First-principles data

a-InGaZnO4 model prepared by cooling at 270 K/ps, O atom (bonded to 1 Ga and 3 Zn; 3.86 Å from the defect) at an O vacancy holding one H (charge +1; as H on metal; the missing O was bonded to 2 In and 2 Ga; nearest metals Ga at 1.8 Å, In at 2.1 Å, Ga at 2.3 Å, In at 2.5 Å and In at 3.6 Å); r2SCAN (remark: such values missed their lab check; a learned potential made the glass); ¹⁷O quadrupolar coupling constant C_Q 2.65 MHz; asymmetry parameter η of the electric field gradient tensor 0.76